- the reaction CH3NH2* → CH2NH2* + H* on Si/Ti-terminated Ti5Si3(0001): optB88-vdW//rev-vdW-DF2 (remark: not checked against measurements; the program warned about an electronic state) ΔE_rxn (species adsorbed separately) -1.69 eV
- alpha-aluminum oxide, Fe interstitial (Fe_i), total magnetic moment 0 μB for q = +2 and 1 μB for q = +1, metastable configuration at q = +1: HSE06 (remark: the spin is unsure; a lower electronic state was found; such barriers missed their lab check, and real ones can be far lower) nonradiative electron capture barrier in the Marcus approximation, charge state +2 before capture 0.35 eV, classical hole capture barrier at charge +1 from the configuration coordinate diagram 2.04 eV, Marcus barrier for valence-band hole capture by the +1 charge state 1.71 eV
- pristine Ru(10-10) after an uptake of 8.7 O atoms nm⁻², recoil ejection of O from the surface, topmost O, bonded to 3 Ru atoms of the slab, initial velocity along the outward normal, 0.92 nm² supercell, T = 0 K: PBEsol on r2SCAN geometries (remark: the same calculation in r2SCAN missed its lab check on differences between elements' cohesive energies) rigid dissociation energy for loss of neutral O (no atoms relaxed) 6.15 eV
- Mn substituting for Ti at the (101) twin boundary in C54 TiSi2, 1.24 solutes/nm², a < b < c setting: RPBE (remark: not checked against measurements) lowest segregation energy relative to the same kind of site in bulk TiSi2 (negative if bound) -0.10 eV
- zinc-blende GaAs [F-43m], Be on Ga's site next to Sn on Ga's site, in its lowest form at each charge: DD-r2SCAN relaxation volume in charge state 0 -1.4 Å3, lowest (most negative or least positive) strain derivative of the formation energy among defect orientations, (001) biaxial tension, q = 0 7 meV/%, upper bound over defect orientations of the formation energy change per unit tensile biaxial strain in the (001) plane, defect charge 0 8 meV/%, strain derivative of the defect formation energy under uniaxial tension along [110], charge state 0 4 meV/%
- F-covered Si(100)-p(2×1) with all dimers doubly occupied (one F per dimer Si), Cl atom (bonded to Ta; Cl-Ta 2.37 Å; one of 4 alike) of intact adsorbed TaCl5, surface coverage 0.85 nm⁻²: r2SCAN on r2SCAN+rVV10 geometries ground-state q_Bader(Cl) -0.56 e, Bader charge of Cl with the core hole (hole charge included) 0.05 e, Bader electron gain ΔN of the adsorbate in response to core ionization (overestimates the transferred charge) 0.13
- cubic Y2O3 [Ia-3], Si on Y's site, on the Y site with 6 O neighbours at a mean 2.28 Å, net spin 0 μB at charge -1 and 1 μB at charge -2, in a metastable form at charge -1: HISS + one-dimensional multiphonon theory with HSE06 coupling (remark: it has rearranged away from the named sites; other routes probably dominate; such values missed their lab check badly, and real capture can be far faster) σn(T = 300 K) for direct multiphonon capture of an electron at a defect of charge -1 6.8e-19 cm²
- gallium on the silicon site near the interface of SiO2 on polar-face Al0.25Ga0.75N, 2.0 Å into the amorphous SiO2 from interface 2, the N face, (000-1), of Al0.25Ga0.75N against SiO2, at a site bonded to 1 N + 3 O, Fermi level at the VBM of Al0.25Ga0.75N, against α-Ga and Si: HSE06 (remark: one site in one model; a hybrid's energy for a metal is a doubtful reference; not checked against measurements) formation energy of the defect with charge q = 0 4.22 eV, formation energy of the defect with charge q = -1 5.43 eV
- alpha-cristobalite SiO2 (101) surface carrying 4.9 × 10¹⁴ single silanols/cm², gain peak (mostly the O-H stretch of weakly hydrogen-bonded OH bonded to Si; the 3rd highest in wavenumber of 3 such) in the infrared difference spectrum (after less before, reacting groups only, field normal to the surface, 20 cm-1 line width) of the step O-MoOCl3* + H → O-MoOCl2* + HCl (earlier: MoOCl4 binds at O-H and loses Cl as HCl), 1.6 nm² surface cell: r2SCAN+rVV10 (remark: such values missed their lab check in r2SCAN+rVV10; the product may have lower forms) harmonic vibrational wavenumber ν̃ 3702 1/cm
- amorphous indium gallium zinc oxide with an atomic ratio of In:Ga:Zn = 3:1:1, O vacancy holding one H (charge 0; as H on metal; the missing O was bonded to 1 In and 3 Zn; nearest metals Zn at 2.0 Å, Zn at 2.0 Å, In at 2.2 Å, Zn at 2.8 Å and In at 3.0 Å): LAK on r2SCAN geometries (remark: not checked against measurements; a learned potential made the glass; it may ionize in a larger cell; this form is never the stable one in HSE06) standard deviation of the full EPR spectrum due to In, Ga and H hyperfine splittings 320.6 mT, root-mean-square width of the entire electron spin resonance spectrum arising from indium, gallium and hydrogen hyperfine interactions (neglecting the nucleus that broadens it most) 218.7 mT, spin participation number divided by the number of atoms in the cell (N ≈ 170) 0.057
- an adlayer of C2H5 on Al-terminated D023-ZrAl3(110), 1.47 nm² cell: rev-vdW-DF2 work function Φ at 0.7 nm⁻² 4.26 eV, layer-averaged Bader charge of the adsorbates at a surface density of 0.7 nm⁻² -0.71 e, work function Φ at 2.0 nm⁻² 4.32 eV, layer-averaged Bader charge of the adsorbates at a surface density of 2.0 nm⁻² -0.70 e, work function Φ at 4.1 nm⁻² 4.44 eV, layer-averaged Bader charge of the adsorbates at a surface density of 4.1 nm⁻² -0.69 e
- otherwise H-terminated diamond(110), reaction C2H2(g) → C2H2* (addition to dangling bonds; one C atom bonds to the bare site) at a bare C atom, an adjacent carbon terminated by hydrogen, lateral cell area 1.07 nm²: r2SCAN+rVV10 (remark: this method missed its lab check on barriers) forward barrier from the adsorbed state 0.49 eV, transition-state energy relative to the separated reactants 0.24 eV, reverse activation barrier Ea,r 0.72 eV, overall energy barrier (largest rise from any state to a subsequent one) 0.49 eV